Simulation summary

[VO(C2H5O7P2)(OH)(H2O)2]²⁻(aq), distorted octahedral, doublet, ligand bound by 2 phosphoryl O, protonated at alcohol O and phosphoryl O; ligand, in any protonation state: 1-hydroxyethane-1,1-diphosphonate; B3LYP-D4/C-PCM with no outer waters; shortest V–O bond length to the ligand's phosphoryl O atoms: 1.976 Å; longest V–O(phosphoryl) bond length: 2.008 Å; d(V–O_oxo): 1.608 Å; V–O(hydroxide) bond distance: 1.909 Å; shortest V–OH2 bond length: 2.133 Å; largest V–Ow bond distance: 2.476 Å